First-principles data

crystal & system & theory & entropy of reaction at 298 K and 1 bar [J/(mol K)] & ΔZPVE from reactants to products [kJ/mol] \\
\hline
the gas-phase abstraction Si2H6 + H → SiH3SiH2 + H2 & - & ωB97X-D3(BJ) & 33.6 & 1.6 \\
the gas-phase ligand exchange Si(CH3)3(N(CH3)2) + Si2H6 → SiH(CH3)2(N(CH3)2) + CH3SiH2SiH3 & - & ωB97X-D3(BJ) & 22.8 & 2.4 \\
the gas-phase protolysis Ir(EtCp)(chd) + CH3OH → Ir(CH3O)(chd) + EtCpH & EtCpH: 1-ethylcyclopentadiene, chd: 1,3-cyclohexadiene & ωB97X-D3(BJ) & 33.9 & -2.5 \\
gas-phase oxidative addition Ir(C2H4)Cp + SiH2Cl2 → IrH(SiHCl2)(C2H4)Cp & - & ωB97X-D3(BJ) & -181.7 & 12.2 \\